{"compound": "Mg12CSe11", "space_group": "Cc", "system": "middle pair", "method": "DFT (r2SCAN)", "shortest C–C distance [Å]": 5.861}